According to MS-PBEl, MgCuAgZn6 (space group Cm) (remark: doubtful: it includes the strain energy of another functional's geometry) has a formation energy referenced to the C2/m phases of MgCu2Zn6 and MgAg2Zn6 of 5.982 meV per atom.